Calculated properties

- ZrCe₂Sr₃N₆ (C2/m): HSE calculated least direct gap 1.87 eV, calculated band gap with spin-orbit coupling 1.82 eV
- TcC₃O₃Cl (I-43m): HSE calculated least direct gap 4.24 eV, calculated band gap with spin-orbit coupling 4.20 eV
- ZrAgRbSe₃ (P2₁/m): HSE calculated least direct gap 1.32 eV, calculated band gap with spin-orbit coupling 1.19 eV
- C₆H₆O₃ (P-1): HSE calculated least direct gap 4.07 eV, calculated band gap with spin-orbit coupling 3.83 eV
- Y4C7 (P21/c): HSE calculated least direct gap 0.67 eV, calculated band gap with spin-orbit coupling 0.31 eV, calculated least direct gap with spin-orbit coupling 0.67 eV
- KNaMoF6 (P-31c): HSE calculated least direct gap 2.28 eV
- MnSmSbO (P4/nmm): r²SCAN (remark: 4f levels left out) calculated least direct gap 1.05 eV, calculated band gap with spin-orbit coupling 0.46 eV
- Ba₂Ru₃O₁₀H (P2₁2₁2₁): HSE calculated least direct gap 1.74 eV
- RaCl₂ (Fm-3m): r²SCAN+rVV10 calculated least direct gap 5.76 eV, calculated band gap with spin-orbit coupling 5.66 eV
- ZnMgS₂ (I-42d): r²SCAN calculated least direct gap 3.39 eV
- Sr2TcO4 (I4/mmm): GW (G0W0@r²SCAN) calculated least direct gap 2.55 eV, calculated band gap with spin-orbit coupling 2.12 eV, quasiparticle weight at valence top 0.73, quasiparticle weight at conduction bottom 0.72
- MoWMnO₆ (Pc): HSE calculated least direct gap 1.37 eV
- NpRb₂Cs₃F₉ (P-3m1): HSE calculated least direct gap 4.20 eV
- Na3Bi2PuTe6 (C2/m): HSE calculated least direct gap 2.09 eV
- Cs3(B12H12)I (R-3m): HSE calculated least direct gap 5.69 eV, calculated band gap with spin-orbit coupling 5.41 eV, calculated least direct gap with spin-orbit coupling 5.41 eV
- Ca₂SbBr (C2/c): HSE calculated least direct gap 1.66 eV, calculated band gap with spin-orbit coupling 1.58 eV, calculated least direct gap with spin-orbit coupling 1.58 eV